1. hydroxylated monoclinic HfO2(001) surface with a bridging OH density of 7.6 nm⁻², reaction O-H* + Ta(NMe2)5 → O-Ta(NMe2)4* + HNMe2 (first ligand exchange), 1.06 nm² cell: transition-state theory on HSE06-D3(BJ)//r2SCAN+rVV10 (remark: r2SCAN+rVV10 missed its lab check on barriers; crowded by its periodic images) log10 of the rate constant of crossing the barrier in s⁻¹ (from the adsorbed state, 100 °C) 10.5, log10 of the rate constant of crossing the barrier in s⁻¹ (from the adsorbed state, 200 °C) 10.8, log10 of the rate constant of crossing the barrier in s⁻¹ (from the adsorbed state, 300 °C) 11.1, log10 of the rate constant of crossing the barrier in s⁻¹ (from the adsorbed state, 400 °C) 11.2
2. the aqueous cleavage of the Si-Si bond of Si(NH2)3-SiH3 (a cluster model of silicon-rich nitride) by HF2⁻, 3 further explicit waters, etchant at 1 mol/L, associative path: DLPNO-CCSD(T)/CBS//B3LYP-D4 plus ωB97M-V/SMD solvation (remark: this method missed its lab check) Gibbs energy of the third intermediate relative to the separated reactants (with the bond broken and a new group on the center, 25 °C) -35.0 kJ/mol, Gibbs energy of the fourth transition state relative to the separated reactants (H transfer, 25 °C) -5.5 kJ/mol, Gibbs energy of the product complex relative to the separated reactants (25 °C) -127.7 kJ/mol
3. a-InGaO (In:Ga = 1:5), O atom (bonded to 1 In and 2 Ga; 3.12 Å from the defect) at interstitial H (charge -1; as H on metal; nearest metals Ga at 1.5 Å, Ga at 2.3 Å, Ga at 2.9 Å, Ga at 3.3 Å and In at 3.4 Å): r²SCAN (remark: such values missed their lab check; a learned potential made the glass; usually not the lowest form at this charge) quadrupole coupling C_Q of ¹⁷O 4.58 MHz, field-gradient asymmetry η 0.30
4. Mo(110)-(2×1)-O (θ = 1/2, 3-fold hollow sites), C atom (in CH3; bonded to 3 H, and to 2 Mo of the surface) of reacted Hf(MeCp)2Me(OMe) (split into C13H17HfO (on Mo and O) and CH3 (on Mo)), coverage 0.55 per nm²: RPBE ΔSCF on r2SCAN+rVV10 geometries (remark: not checked against measurements; other products may be lower) core-level C 1s binding-energy shift (relative to C bonded to 3 H and Hf in gaseous Hf(MeCp)2Me(OMe), after adding the adsorbate-free surface's work function) 0.30 eV
5. ligand redistribution BBr3(g) + SiH2Cl2(g) → BHBr2(g) + SiHBrCl2(g): transition-state theory with Eckart tunneling on PW6B95-D3(BJ)//ωB97X-D3(BJ) (remark: not checked against measurements) log10 of the rate constant in cm³ molecule⁻¹ s⁻¹ (100 °C, high-pressure limit) -25.5, log10 of the rate constant in cm³ molecule⁻¹ s⁻¹ (200 °C, high-pressure limit) -23.3, log10 of the rate constant in cm³ molecule⁻¹ s⁻¹ (300 °C, high-pressure limit) -21.8, log10 of the rate constant in cm³ molecule⁻¹ s⁻¹ (400 °C, high-pressure limit) -20.8
6. a-In–Ga–Zn–O with cation ratio In:Ga:Zn = 1:3:2, O atom (bonded to 1 In, 1 Ga and 2 Zn; 2.60 Å from the defect) at an O vacancy holding one H (charge +1; as H on metal; the missing O was bonded to 2 Ga and 1 Zn; nearest metals Ga at 1.8 Å, Ga at 1.9 Å, Zn at 2.2 Å, Ga at 2.9 Å and Zn at 3.4 Å): HSE06 on r2SCAN geometries (remark: such values missed their lab check; a learned potential made the glass) quadrupole coupling C_Q of ¹⁷O -2.13 MHz
7. beta-silicon carbide, point defect Fe_{Si}, 3C polytype, charge +1, spin 1/2, about D2d symmetry, nucleus: Si with 4 C at 1.88 to 1.89 Å, 5.34 Å from the atom with the most spin, mean of 4 alike: r2SCAN on HSE06 geometries (remark: the ground state is unsure; may be spin-contaminated; the isotropic part lacks core polarization) isotropic ²⁹Si hyperfine coupling a -1.27 MHz, axial ²⁹Si hyperfine coupling b (A∥ = a + 2b) -0.10 MHz
8. tetragonal germanium dioxide, point defect Y_{Ge}, charge +1, spin 1, about C2v symmetry, nucleus: O with 3 Ge at 1.87 to 1.92 Å, 2.55 Å from the atom with the most spin, mean of 4 alike: HSE06 isotropic ¹⁷O hyperfine coupling a -1.53 MHz, axial ¹⁷O hyperfine coupling b (A∥ = a + 2b) -2.90 MHz, quadrupole coupling eQVzz/h of ¹⁷O 7.56 MHz, field-gradient asymmetry η 0.03, net spin on the atom (in its Voronoi cell) 0.029 electrons, net s spin on the atom (in its PAW sphere) 0.001 electrons